DFT results

| Compound | Space group | System | Functional | Result | experimental value |
|---|---|---|---|---|---|
| Cd3HgTe4 | P-43m, #215 | (001) in-plane biaxial strain of +1% | Stillinger-Weber (force field) | V/N 34.2 Å³ per atom | - |
| Ge2TiZrO6 | P4/mmm, #123 | - | r2SCAN | enthalpy of formation -2.15 eV atom⁻¹ | - |
| FeCo4 | I4/mmm | -2% uniaxial strain along [100] | PBEsol | total magnetic moment per atom 1.75 μB/atom | unstrained Fe0.2Co0.8 (alloy): saturation moment per atom = 1.95 μB |
| cubic sodium tetraselenophosphate | - | - | PBEsol | enthalpy of formation -0.74 eV atom⁻¹ | - |